Calculated properties

Within PBE0-D4//rev-vdW-DF2, the sublimation In2(C7H8NO)2(Me)4(s) → In2(C7H8NO)2(Me)4(g) (C7H8NO has SMILES CC([O-])c1ccccn1) (molecular crystal, P2/c symmetry, primitive-cell Z = 2, hypothetical structure with the Ga analogue as template) (remark: the same calculation in rev-vdW-DF2 missed its lab check on differences between like compounds) is found to have an energy of sublimation in the static-lattice approximation of 150.6 kJ mol⁻¹, an approximate solid-to-gas enthalpy change at 298 K (static energy change − 2RT) of 145.7 kJ mol⁻¹ and a van der Waals (D4) contribution to the static-lattice sublimation energy of 161.3 kJ mol⁻¹.
the sublimation 1/2 Zr2(C6H18N4Si)2(NMe2)4(s) → ZrC10H30N6Si(g) (C6H18N4Si has SMILES CN(C)[Si]([N-2])(N(C)C)N(C)C) (molecular crystal, space group C2/c, 2 formula units per primitive cell) was studied in r2SCAN+rVV10//rev-vdW-DF2 (remark: the same calculation in rev-vdW-DF2 missed its lab check on differences between like compounds), where its energy of sublimation in the static-lattice approximation equals 299.5 kJ mol⁻¹ and its ΔH_sub(298 K) equals 296.0 kJ mol⁻¹.
the sublimation Al2(NEt2)2(tBu)2Cl2(s) → Al2(NEt2)2(tBu)2Cl2(g) (molecular crystal, space group P-1, 1 formula unit per primitive cell, hypothetical packing copied from the Ga analogue) was studied in PBE0-D4//rev-vdW-DF2 (remark: the same calculation in rev-vdW-DF2 missed its lab check on differences between like compounds), where its energy of sublimation in the static-lattice approximation equals 112.5 kJ mol⁻¹, its ΔH_sub(298 K) equals 109.7 kJ mol⁻¹ and its van der Waals (D4) contribution to the static-lattice sublimation energy equals 123.2 kJ mol⁻¹.
solid Zn(ptac)2(CH4O)2 (CH4O has SMILES CO) (P1̄ molecular crystal with 1 formula unit in the primitive unit cell) was studied in r2SCAN+rVV10//rev-vdW-DF2 (remark: the same calculation in rev-vdW-DF2 missed its lab check on differences between like compounds), where its energy of sublimation in the static-lattice approximation equals 207.3 kJ mol⁻¹ and its approximate solid-to-gas enthalpy change at 298 K (static energy change − 2RT) equals 202.3 kJ mol⁻¹.
the sublimation 1/2 Al2(OtBu)2(Me)2Cl2(s) → AlC5ClH12O(g) (molecular crystal, space group P21/c, 2 formula units per primitive cell, hypothetical packing copied from the Ga analogue) was studied in PBE0-D4//rev-vdW-DF2 (remark: the same calculation in rev-vdW-DF2 missed its lab check on differences between like compounds), where its energy of sublimation in the static-lattice approximation equals 189.3 kJ mol⁻¹ and its approximate solid-to-gas enthalpy change at 298 K (static energy change − 2RT) equals 184.4 kJ mol⁻¹.
Within rev-vdW-DF2, the sublimation Al2(C8H15N2)2(Et)4(s) → Al2(C8H15N2)2(Et)4(g) (C8H15N2 has SMILES CCC(C)N=C1CCC[N-]1) (molecular crystal, space group P21/c, 2 formula units per primitive cell) (remark: this method missed its lab check on differences between like compounds; this functional's sublimation energies depend on the pseudopotentials) is found to have an energy of sublimation in the static-lattice approximation of 166.9 kJ mol⁻¹, an approximate solid-to-gas enthalpy change at 298 K (static energy change − 2RT) of 161.9 kJ mol⁻¹, an E_coh (relative to isolated molecules at the in-crystal geometry) of 174.9 kJ mol⁻¹ and a ΔE_relax (isolated molecule, crystal geometry → optimized geometry) of -8.0 kJ mol⁻¹.
solid Co(C6H10O)(C5H5) (C6H10O has SMILES C=CCOCC=C) (P21/c molecular crystal with 4 formula units in the primitive unit cell) was studied in r2SCAN+rVV10//rev-vdW-DF2 (remark: the same calculation in rev-vdW-DF2 missed its lab check on differences between like compounds), where its energy of sublimation in the static-lattice approximation equals 107.1 kJ mol⁻¹ and its approximate solid-to-gas enthalpy change at 298 K (static energy change − 2RT) equals 102.1 kJ mol⁻¹.
solid C8H24O12Si8 (SMILES C[Si]12O[Si]3(C)O[Si]4(C)O[Si](C)(O1)O[Si]1(C)O[Si](C)(O2)O[Si](C)(O3)O[Si](C)(O4)O1) (R3̄ molecular crystal with 1 formula unit in the primitive unit cell) was studied in PBE0-D4//rev-vdW-DF2 (remark: the same calculation in rev-vdW-DF2 missed its lab check on differences between like compounds), where its energy of sublimation in the static-lattice approximation equals 157.3 kJ mol⁻¹, its ΔH_sub(298 K) equals 154.6 kJ mol⁻¹ and its van der Waals (D4) contribution to the static-lattice sublimation energy equals 176.2 kJ mol⁻¹.
the crystal-to-vapor transition 1/2 W₂Br₈S₂ → WBr₄S (P21/c molecular crystal with 2 formula units in the primitive unit cell) was studied in PBE0-D4//rev-vdW-DF2 (remark: the same calculation in rev-vdW-DF2 missed its lab check on differences between like compounds), where its energy of sublimation in the static-lattice approximation equals 112.6 kJ mol⁻¹ and its ΔH_sub(298 K) equals 107.7 kJ mol⁻¹.
Within rev-vdW-DF2, solid Ga(acac)3 (molecular crystal, space group P21/c, 4 formula units per primitive cell, hypothetical packing copied from the Al analogue) (remark: this method missed its lab check on differences between like compounds; this functional's sublimation energies depend on the pseudopotentials) is found to have an energy of sublimation in the static-lattice approximation of 143.0 kJ mol⁻¹, a ΔH_sub(298 K) of 137.9 kJ mol⁻¹, an E_coh (relative to isolated molecules at the in-crystal geometry) of 151.7 kJ mol⁻¹ and a ΔE_relax (isolated molecule, crystal geometry → optimized geometry) of -8.7 kJ mol⁻¹.
the sublimation 1/2 In2(C2H7N2)2(Me)4(s) → InC4H13N2(g) (C2H7N2 has SMILES CN(C)[NH-]) (molecular crystal, space group P-1, 1 formula unit per primitive cell, hypothetical packing copied from the Ga analogue) was studied in PBE0-D4//rev-vdW-DF2 (remark: the same calculation in rev-vdW-DF2 missed its lab check on differences between like compounds; the real compound may be bridged, and far less volatile), where its energy of sublimation in the static-lattice approximation equals 146.9 kJ mol⁻¹ and its ΔH_sub(298 K) equals 139.1 kJ mol⁻¹.
solid Ni(C5H5)2 (molecular crystal, space group P21/c, 2 formula units per primitive cell, an ordered model of a disordered crystal) was studied in PBE0-D4//rev-vdW-DF2 (remark: the same calculation in rev-vdW-DF2 missed its lab check on differences between like compounds), where its energy of sublimation in the static-lattice approximation equals 74.9 kJ mol⁻¹, its ΔH_sub(298 K) equals 68.8 kJ mol⁻¹ and its van der Waals (D4) contribution to the static-lattice sublimation energy equals 78.6 kJ mol⁻¹.
the sublimation 1/2 La2(C4H14NSi2)6(s) → LaC12H42N3Si6(g) (C4H14NSi2 has SMILES C[SiH](C)[N-][SiH](C)C) (molecular crystal, space group P-1, 2 formula units per primitive cell) was studied in rev-vdW-DF2 (remark: this method missed its lab check on differences between like compounds; this functional's sublimation energies depend on the pseudopotentials), where its energy of sublimation in the static-lattice approximation equals 177.2 kJ mol⁻¹ and its ΔH_sub(298 K) equals 170.4 kJ mol⁻¹.
solid Ga(C3H9Sb)Cl3 (C3H9Sb has SMILES [CH3][Sb]([CH3])[CH3]) (molecular crystal, orthorhombic, sp. gr. Pnma, 4 f.u. per unit cell) was studied in r2SCAN-D4//rev-vdW-DF2 (remark: the same calculation in rev-vdW-DF2 missed its lab check on differences between like compounds), where its energy of sublimation in the static-lattice approximation equals 120.1 kJ mol⁻¹, its ΔH_sub(298 K) equals 114.0 kJ mol⁻¹ and its van der Waals (D4) contribution to the static-lattice sublimation energy equals 49.3 kJ mol⁻¹.
Within r2SCAN-D4//rev-vdW-DF2, solid C20H34Ge2N4 (SMILES CC[N]1[Ge][N](CC)c2cc3c(cc21)[N](CC(C)(C)C)[Ge][N]3CC(C)(C)C) (molecular crystal, space group P21/c, 4 formula units per primitive cell) (remark: the same calculation in rev-vdW-DF2 missed its lab check on differences between like compounds) is found to have an energy of sublimation in the static-lattice approximation of 148.7 kJ mol⁻¹, an approximate solid-to-gas enthalpy change at 298 K (static energy change − 2RT) of 143.8 kJ mol⁻¹ and a van der Waals (D4) contribution to the static-lattice sublimation energy of 103.6 kJ mol⁻¹.
Within PBE0-D4//rev-vdW-DF2, the sublimation 1/2 Al2(C5H9O2)2(Et)4(s) → AlC9H19O2(g) (C5H9O2 has SMILES [O-]CC1CCCO1) (P21/c molecular crystal with 4 formula units in the primitive unit cell) (remark: the same calculation in rev-vdW-DF2 missed its lab check on differences between like compounds) is found to have an energy of sublimation in the static-lattice approximation of 144.4 kJ mol⁻¹ and an approximate solid-to-gas enthalpy change at 298 K (static energy change − 2RT) of 139.4 kJ mol⁻¹.
the sublimation 2 Zn(C4H7O2)2(s) → Zn2C16H28O8(g) (C4H7O2 has SMILES CC(C)C(=O)[O-]) (chain structure, space group P21, 4 formula units per primitive cell) was studied in rev-vdW-DF2 (remark: this method missed its lab check on differences between like compounds; the volume may be wrong, to judge by measurements; this functional's sublimation energies depend on the pseudopotentials), where its energy of sublimation in the static-lattice approximation equals 240.6 kJ mol⁻¹ and its approximate solid-to-gas enthalpy change at 298 K (static energy change − 2RT) equals 235.6 kJ mol⁻¹.
solid C8H5F15Si (SMILES CC[Si](C(F)(F)C(F)(F)F)(C(F)(F)C(F)(F)F)C(F)(F)C(F)(F)F) (crystallizing as discrete molecules in P212121, with Z = 4 for the primitive cell) was studied in r2SCAN-D4//rev-vdW-DF2 (remark: the same calculation in rev-vdW-DF2 missed its lab check on differences between like compounds), where its energy of sublimation in the static-lattice approximation equals 70.8 kJ mol⁻¹, its approximate solid-to-gas enthalpy change at 298 K (static energy change − 2RT) equals 65.8 kJ mol⁻¹ and its van der Waals (D4) contribution to the static-lattice sublimation energy equals 45.3 kJ mol⁻¹.
Within rev-vdW-DF2, solid C2H4Cl6Ge2 (SMILES [Cl][Ge]([Cl])([Cl])[CH2][CH2][Ge]([Cl])([Cl])[Cl]) (molecular crystal, P21/c symmetry, primitive-cell Z = 2, hypothetical structure with the Si analogue as template) (remark: this method missed its lab check on differences between like compounds; this functional's sublimation energies depend on the pseudopotentials) is found to have an energy of sublimation in the static-lattice approximation of 91.6 kJ mol⁻¹, a ΔH_sub(298 K) of 87.0 kJ mol⁻¹, an E_coh (relative to isolated molecules at the in-crystal geometry) of 93.8 kJ mol⁻¹ and a ΔE_relax (isolated molecule, crystal geometry → optimized geometry) of -2.2 kJ mol⁻¹.
Within r2SCAN+rVV10//rev-vdW-DF2, solid Ni(C13H14) (C13H14 has SMILES c1c[cH-]c(CCCc2ccc[cH-]2)c1) (P21/c molecular crystal with 4 formula units in the primitive unit cell) (remark: the same calculation in rev-vdW-DF2 missed its lab check on differences between like compounds) is found to have an energy of sublimation in the static-lattice approximation of 103.0 kJ mol⁻¹ and an approximate solid-to-gas enthalpy change at 298 K (static energy change − 2RT) of 98.0 kJ mol⁻¹.
solid In(hfac)3 (molecular crystal, P21/c symmetry, primitive-cell Z = 4, hypothetical structure with the Cr analogue as template) was studied in r2SCAN+rVV10//rev-vdW-DF2 (remark: the same calculation in rev-vdW-DF2 missed its lab check on differences between like compounds), where its energy of sublimation in the static-lattice approximation equals 154.6 kJ mol⁻¹ and its approximate solid-to-gas enthalpy change at 298 K (static energy change − 2RT) equals 149.7 kJ mol⁻¹.
the sublimation 1/2 Ga2(C6H9F3NO)2(Me)4(s) → GaC8F3H15NO(g) (C6H9F3NO has SMILES CC(C)(C)N=C([O-])C(F)(F)F) (molecular crystal, P21/c, Z = 2 per primitive cell, hypothetical packing taken from the Al analogue, ordered model of a disordered structure) was studied in rev-vdW-DF2 (remark: this method missed its lab check on differences between like compounds; this functional's sublimation energies depend on the pseudopotentials), where its energy of sublimation in the static-lattice approximation equals 84.6 kJ mol⁻¹ and its approximate solid-to-gas enthalpy change at 298 K (static energy change − 2RT) equals 79.7 kJ mol⁻¹.
solid Mg(tmeda)(hfac)2 (molecular crystal, space group C2/c, 2 formula units per primitive cell) was studied in rev-vdW-DF2 (remark: this method missed its lab check on differences between like compounds; this functional's sublimation energies depend on the pseudopotentials), where its energy of sublimation in the static-lattice approximation equals 121.9 kJ mol⁻¹, its approximate solid-to-gas enthalpy change at 298 K (static energy change − 2RT) equals 117.0 kJ mol⁻¹, its E_coh (relative to isolated molecules at the in-crystal geometry) equals 126.2 kJ mol⁻¹ and its ΔE_relax (isolated molecule, crystal geometry → optimized geometry) equals -4.2 kJ mol⁻¹.
the transfer of 2 VF₅ units from the solid to the gas phase as V₂F₁₀ (chain structure, space group Pnma, 8 formula units per primitive cell) was studied in PBE0-D4//rev-vdW-DF2 (remark: the same calculation in rev-vdW-DF2 missed its lab check on differences between like compounds), where its energy of sublimation in the static-lattice approximation equals 62.4 kJ mol⁻¹ and its approximate solid-to-gas enthalpy change at 298 K (static energy change − 2RT) equals 57.5 kJ mol⁻¹.
Within r2SCAN+rVV10//rev-vdW-DF2, solid Mo(C16H20)H2 (C16H20 has SMILES CC(C)(c1ccc[cH-]1)C(C)(C)c1ccc[cH-]1) (molecular crystal, space group C2/c, 4 formula units per primitive cell) (remark: the same calculation in rev-vdW-DF2 missed its lab check on differences between like compounds) is found to have an energy of sublimation in the static-lattice approximation of 128.4 kJ mol⁻¹ and an approximate solid-to-gas enthalpy change at 298 K (static energy change − 2RT) of 123.5 kJ mol⁻¹.
the sublimation NbOCl3(s) → NbOCl3(g) (chain structure, space group P-421m, 4 formula units per primitive cell) was studied in r2SCAN+rVV10//rev-vdW-DF2 (remark: the same calculation in rev-vdW-DF2 missed its lab check on differences between like compounds), where its energy of sublimation in the static-lattice approximation equals 132.0 kJ mol⁻¹ and its ΔH_sub(298 K) equals 127.8 kJ mol⁻¹.
Within r2SCAN-D4//rev-vdW-DF2, the transfer of 2 WOCl₄ units from the solid to the gas phase as W₂Cl₈O₂ (chain structure, space group I4, 1 formula unit per primitive cell) (remark: the same calculation in rev-vdW-DF2 missed its lab check on differences between like compounds) is found to have an energy of sublimation in the static-lattice approximation of 161.5 kJ mol⁻¹ and a ΔH_sub(298 K) of 156.5 kJ mol⁻¹.
the sublimation 1/3 Sn3(Me)6S3(s) → SnC2H6S(g) (P21/c molecular crystal with 8 formula units in the primitive unit cell) was studied in PBE0-D4//rev-vdW-DF2 (remark: the same calculation in rev-vdW-DF2 missed its lab check on differences between like compounds), where its energy of sublimation in the static-lattice approximation equals 226.7 kJ mol⁻¹ and its approximate solid-to-gas enthalpy change at 298 K (static energy change − 2RT) equals 221.7 kJ mol⁻¹.
solid Ru(C5H4Me)(CO)2I (molecular crystal, space group P-1, 2 formula units per primitive cell) was studied in PBE0-D4//rev-vdW-DF2 (remark: the same calculation in rev-vdW-DF2 missed its lab check on differences between like compounds), where its energy of sublimation in the static-lattice approximation equals 100.1 kJ mol⁻¹, its ΔH_sub(298 K) equals 95.3 kJ mol⁻¹ and its van der Waals (D4) contribution to the static-lattice sublimation energy equals 88.8 kJ mol⁻¹.
solid Ti(C7H9N)Br4 (C7H9N has SMILES Cc1cccc(C)n1) (molecular crystal, space group C2, 2 formula units per primitive cell) was studied in r2SCAN+rVV10//rev-vdW-DF2 (remark: the same calculation in rev-vdW-DF2 missed its lab check on differences between like compounds), where its energy of sublimation in the static-lattice approximation equals 122.0 kJ mol⁻¹ and its ΔH_sub(298 K) equals 117.8 kJ mol⁻¹.
solid Gd(C11H20NO2)3 (C11H20NO2 has SMILES COCCN=C(C)C=C([O-])C(C)(C)C) (P21/c molecular crystal with 4 formula units in the primitive unit cell) was studied in rev-vdW-DF2 (remark: this method missed its lab check on differences between like compounds; this functional's sublimation energies depend on the pseudopotentials), where its energy of sublimation in the static-lattice approximation equals 181.0 kJ mol⁻¹, its approximate solid-to-gas enthalpy change at 298 K (static energy change − 2RT) equals 176.0 kJ mol⁻¹, its E_coh (relative to isolated molecules at the in-crystal geometry) equals 191.4 kJ mol⁻¹ and its ΔE_relax (isolated molecule, crystal geometry → optimized geometry) equals -10.4 kJ mol⁻¹.
solid Rh(C11H18P)(CO) (C11H18P has SMILES CCP(CC)CCc1cc[cH-]c1) (molecular crystal, space group Pna21, 4 formula units per primitive cell) was studied in rev-vdW-DF2 (remark: this method missed its lab check on differences between like compounds; this functional's sublimation energies depend on the pseudopotentials), where its energy of sublimation in the static-lattice approximation equals 114.2 kJ mol⁻¹, its approximate solid-to-gas enthalpy change at 298 K (static energy change − 2RT) equals 109.3 kJ mol⁻¹, its E_coh (relative to isolated molecules at the in-crystal geometry) equals 123.0 kJ mol⁻¹ and its ΔE_relax (isolated molecule, crystal geometry → optimized geometry) equals -8.8 kJ mol⁻¹.